Simulation summary

At the r²SCAN level, the (11-20) AgIn surface (P-6m2) (6.5 Å thick) (remark: doubtful: it includes the strain energy of another functional's geometry) shows a surface energy of 0.51 J m-2. According to MACE-MPA-0 (machine-learned potential), the (001) surface of LiAlSi (P4/nmm) (13.2 Å film) has a surface energy of 0.45 J m-2. According to GGA-PBEsol, the (110) surface of full-Heusler NbFe2Al (Fm-3m) (4.2 Å film) (remark: doubtful: it includes the strain energy of another functional's geometry) has a surface energy of 2.75 J m-2. According to GGA-PBE, the (10-10) HfZrC2 surface (R-3m) (3.8 Å thick) has a surface energy of 2.72 J m-2. According to MACE-MPA-0 (machine-learned potential), the (110) surface of L10 NiFe (P4/mmm) (8.7 Å film) has a surface energy of 2.58 J m-2. According to EAM (force field), the (001) Fe2Ni3 surface (Immm) (12.7 Å thick) has a surface energy of 1.96 J m-2. At the r²SCAN level, the (001) YSc2N3 surface (Cmcm) (4.7 Å thick) shows a surface energy of 1.11 J m-2. At the rigid-ion Morse (force field) level, the (001) ZrTiO4 surface (P2/c) (5.2 Å thick) (remark: doubtful) shows a surface energy of 1.44 J m-2. According to GGA-PBEsol, the (100) ScTaO4 surface (Cmmm) (6.7 Å thick) has a surface energy of 1.48 J m-2. At the LDA level, the (001) perovskite MgGeO3 surface (5.0 Å thick) shows a surface energy of 1.58 J m-2. At the MACE-MPA-0 (machine-learned potential) level, the (11-20) rhombohedral Bi surface (9.1 Å thick) shows a surface energy of 0.26 J m-2. As measured, Bi (phase not stated) has a mean surface energy of 0.521 J/m² (512 K, in vacuum or argon). According to LDA+U, the (111) surface of Cu2O (Pn-3m) (5.0 Å film) (remark: doubtful: it includes the strain energy of another functional's geometry) has a surface energy of 1.07 J m-2. According to PW91, the (100) CoNiAl2 surface (P2_1) (13.7 Å thick) (remark: doubtful: it includes the strain energy of another functional's geometry) has a surface energy of 1.74 J m-2. At the PET-OMAD-S (machine-learned potential) level, the (001) MoPt2-type VPt2 surface (12.6 Å thick) shows a surface energy of 2.34 J m-2. At the GGA-PBEsol level, the (110) NaCl surface (15.8 Å thick) shows a surface energy of 0.35 J m-2. When NaCl (Fm-3m) is measured, the surface energy is 0.3 J/m² (in air, splitting). At the GGA-PBE level, the (10-10) face of breithauptite (NiSb) (6.9 Å thick) shows a surface energy of 0.85 J m-2. At the GGA-PBE level, the (110) zinc-blende AlN surface (4.7 Å thick) shows a surface energy of 2.30 J m-2. According to GGA-PBE, the (11-20) surface of YNaOS (P3m1) (4.2 Å film) (remark: doubtful: it includes the strain energy of another functional's geometry) has a surface energy of 0.43 J m-2. According to rVV10, the (0001) omega-Zr surface (P6/mmm) (14.5 Å thick) (remark: doubtful: it includes the strain energy of another functional's geometry) has a surface energy of 2.23 J m-2. When Zr (α (hcp), P63/mmc) is measured, the mean surface energy is 1.9 J/m². At the GGA-PBE level, the (001) tetragonal GeO2 surface (5.8 Å thick) shows a surface energy of 0.90 J m-2. At the PET-OMat-S (machine-learned potential) level, the (11-20) Pd2AuSn2 surface (P3m1) (4.4 Å thick) shows a surface energy of 0.67 J m-2. At the PET-OMAD-S (machine-learned potential) level, the (100) CuBiOTe surface (P4/nmm) (8.0 Å thick) shows a surface energy of 0.40 J m-2. At the GGA-PBEsol level, the (110) surface of W4Mo3 (I4/mmm) (4.4 Å film) shows a surface energy of 3.25 J m-2. According to GGA-PBEsol, the (10-10) ω-Ti surface (10.6 Å thick) (remark: doubtful: it includes the strain energy of another functional's geometry) has a surface energy of 2.57 J m-2. Experiment gives Ti (P63/mmc) a mean surface energy of 1.7 J/m². According to GGA-PBEsol, the (110) TiTaNbC3 surface (I4mm) (8.8 Å thick) has a surface energy of 1.71 J m-2. At the PBEsol+SOC level, the (0001) In surface (P6_3/mmc) (5.4 Å thick) (remark: doubtful: it includes the strain energy of another functional's geometry) shows a surface energy of 0.44 J m-2. As measured, In (I4/mmm) has a mean surface energy of 0.63 J/m² (generally measured just below melting point). According to GGA-PBE, the (010) HfTiSi2 surface (Pmc2_1) (15.4 Å thick) has a surface energy of 2.34 J m-2. According to PET-MAD-S 1.6 (machine-learned potential), the (010) surface of beta-Ag2Te (P21/c) (8.8 Å film) has a surface energy of 0.26 J m-2. According to r²SCAN, the (110) surface of MnCoPd2 (Pmmm) (4.4 Å film) (remark: doubtful: it includes the strain energy of another functional's geometry) has a surface energy of 1.50 J m-2. At the GGA-PBE level, the (11-20) surface of Zn5Se2Te3 (R3m) (6.4 Å film) shows a surface energy of 0.26 J m-2. At the GGA-PBE level, the (11-20) CdZn4S4Se surface (R3m) (5.9 Å thick) shows a surface energy of 0.32 J m-2. At the MACE-MPA-0 (machine-learned potential) level, the (010) FeNiB surface (Ima2) (5.0 Å thick) shows a surface energy of 2.93 J m-2.